Computed values

Hf1 Mn1 Rh1 Ti1 (No. 99) was studied in DFT-r2SCAN (remark: without LO-TO splitting), where its highest zone-center phonon equals 326 cm⁻¹.